HSE06 gives Ga5Zn2Hf4 (space group P2/m) a V/N of 18 Å^3/atom.

PET-MAD-S 1.6 (machine-learned potential) predicts that AgPt (space group Pm-3m) has a V/N of 16 Å^3/atom.

PBEsol gives LiFeBr2I2 (space group C2) (+1.5% biaxial strain in the (001) plane) a V/N of 34 Å^3/atom.

PBEsol predicts that HfTi4N5 (space group I4/mmm) has a V/N of 10 Å^3/atom.